Calculated properties

According to HSE06, Si-site Re (ReSi) in low quartz (SiO2) (charge -1, spin 2, about C2 symmetry, nucleus: O with 2 Si at 1.60 to 1.62 Å, 4.04 Å from the atom with the most spin, mean of 2 alike) (remark: the ground state is unsure) has an a_iso(¹⁷O) of -0.86 MHz, an anisotropic ¹⁷O hyperfine coupling constant b (A∥ = a + 2b) of -0.23 MHz, a ¹⁷O C_Q of -5.25 MHz, an asymmetry of the EFG tensor of 0.35, a local spin population from Voronoi analysis of 0.003 electrons and a spin-up minus spin-down p occupation in the atom's PAW sphere of 0.002 electrons.